{"compound": "tetragonal P₂Pd₄Y", "space_group": "P4₂/mnm, no. 136", "system": "neutral vacant palladium site, 28-atom cell, chemical potentials of the pure elements", "method": "r²SCAN", "ΔE_f [eV]": 1.04}
{"compound": "SnGeTe2", "space_group": "Cm", "system": "neutral Sn-on-Ge antisite (site 3 of 4), 48-atom cell, from the pure elements", "method": "rev-vdW-DF2", "remark": "doubtful: it includes the strain energy of another functional's geometry", "ΔE_f [eV]": -0.20}
{"compound": "Ag2Ga2STe3", "space_group": "C2", "system": "neutral S-on-Te antisite (site 1 of 2), 32-atom cell, from the pure elements", "method": "r²SCAN", "ΔE_f [eV]": -0.34}
{"compound": "tetragonal MoNNb", "space_group": "P4/nmm, no. 129", "system": "neutral vacant molybdenum site, 24-atom cell, chemical potentials of the pure elements", "method": "r²SCAN", "ΔE_f [eV]": 3.39}
{"compound": "rhombohedral C₃OSc₈Se₃", "space_group": "R-3m, no. 166", "system": "neutral scandium interstitial, 30-atom cell, chemical potentials of the pure elements", "method": "SevenNet-l3i5 (machine-learned potential)", "ΔE_f [eV]": 2.19}
{"compound": "orthorhombic AuLaSTe", "space_group": "Pbcm, no. 57", "system": "neutral vacant gold site, 32-atom cell, chemical potentials of the pure elements", "method": "GGA-PBEsol", "ΔE_f [eV]": 0.52}
{"compound": "cubic IrMg₂Nb", "space_group": "F-43m, no. 216", "system": "neutral magnesium on the niobium site, 64-atom cell, chemical potentials of the pure elements", "method": "PET-OMAD-S (machine-learned potential)", "ΔE_f [eV]": -0.58}
{"compound": "zincblende PoZn", "system": "neutral polonium on the zinc site, 32-atom host supercell, Po-rich regime", "method": "HSE", "remark": "doubtful: it includes the strain energy of another functional's geometry", "ΔE_f [eV]": 2.65}
{"compound": "Li4SrBi2", "space_group": "R-3m", "system": "neutral Li vacancy (6-fold site), 49-atom cell, from the pure elements", "method": "DFT-LDA", "remark": "doubtful: it includes the strain energy of another functional's geometry", "ΔE_f [eV]": 1.35}
{"compound": "312 MAX phase C₂SnZr₃", "system": "neutral vacant zirconium site (3-fold site), 36-atom cell, chemical potentials of the pure elements", "method": "r²SCAN", "ΔE_f [eV]": 4.96}
{"compound": "tetragonal CaFeIrP₂", "space_group": "I-4m2, no. 119", "system": "neutral vacant phosphorus site, 25-atom cell, chemical potentials of the pure elements", "method": "DFT-LDA", "remark": "doubtful: it includes the strain energy of another functional's geometry", "ΔE_f [eV]": 3.34}
{"compound": "tetragonal Mg₂NaP₂Rb", "space_group": "P4mm, no. 99", "system": "neutral vacant rubidium site, 24-atom cell, chemical potentials of the pure elements", "method": "r2SCAN+D3(BJ)-ATM", "ΔE_f [eV]": 2.56}
{"compound": "tetragonal ordered La₇In₀.₅Al₀.₅", "space_group": "P4/mmm, no. 123", "system": "neutral aluminum interstitial, 32-atom cell, chemical potentials of the pure elements", "method": "HSE", "remark": "doubtful: it includes the strain energy of another functional's geometry", "ΔE_f [eV]": -0.60}
{"compound": "trigonal La₃N₂S", "space_group": "P-3m1, no. 164", "system": "neutral vacant sulfur site, 24-atom cell, chemical potentials of the pure elements", "method": "SCAN+rVV10", "remark": "doubtful: it includes the strain energy of another functional's geometry", "ΔE_f [eV]": 5.26}
{"compound": "trigonal Hf₂PtS₆", "space_group": "P-3m1, no. 164", "system": "neutral vacant hafnium site, 36-atom cell, chemical potentials of the pure elements", "method": "vdW-DF-cx", "remark": "doubtful: it includes the strain energy of another functional's geometry", "ΔE_f [eV]": 8.93}
{"compound": "tetragonal Al₆CoNi₃Ru₂", "space_group": "P4mm, no. 99", "system": "neutral vacant nickel site (next to 8 Al, 1 Co and 5 Ni), 48-atom cell, chemical potentials of the pure elements", "method": "GGA-PBEsol", "ΔE_f [eV]": 1.48}
{"compound": "Y3Sc5N8", "space_group": "Pm", "system": "neutral Sc vacancy (site 1 of 5), 32-atom cell, from the pure elements", "method": "GGA-PBEsol", "remark": "doubtful", "ΔE_f [eV]": 10.08}
{"compound": "hexagonal As₂CoHfY", "space_group": "P6₃mc, no. 186", "system": "neutral vacant arsenic site (3-fold site), 30-atom cell, chemical potentials of the pure elements", "method": "GGA-PBEsol", "ΔE_f [eV]": 4.68}
{"compound": "tetragonal AlCaCu", "space_group": "I4/mmm, no. 139", "system": "neutral aluminum interstitial, 30-atom cell, chemical potentials of the pure elements", "method": "MS-PBEl", "remark": "doubtful: it includes the strain energy of another functional's geometry", "ΔE_f [eV]": 1.03}
{"compound": "CsRb2MgBr5", "space_group": "Immm", "system": "neutral Rb-on-Cs antisite, 36-atom cell, from the pure elements", "method": "GGA-PBEsol", "ΔE_f [eV]": 0.26}
{"compound": "CaLa2Zn", "space_group": "P4/mmm", "system": "neutral Ca vacancy, 32-atom cell, from the pure elements", "method": "AM05", "remark": "doubtful: it includes the strain energy of another functional's geometry", "ΔE_f [eV]": 1.84}
{"compound": "tetragonal Mo₂NbSi₈W", "space_group": "I4/mmm, no. 139", "system": "neutral vacant silicon site (next to 4 Mo, 1 Nb and 5 Si), 24-atom cell, chemical potentials of the pure elements", "method": "WC", "remark": "doubtful: it includes the strain energy of another functional's geometry", "ΔE_f [eV]": 3.35}
{"compound": "monoclinic Ga₃InP₃Sb", "space_group": "Pm, no. 6", "system": "neutral vacant gallium site (next to 4 P), 32-atom cell, chemical potentials of the pure elements", "method": "GGA-PBEsol", "ΔE_f [eV]": 3.38}
{"compound": "tetragonal AgCuHgSnTe₄", "space_group": "I-4, no. 82", "system": "neutral vacant mercury site, 32-atom cell, chemical potentials of the pure elements", "method": "DFT-LDA", "remark": "doubtful: it includes the strain energy of another functional's geometry", "ΔE_f [eV]": 1.76}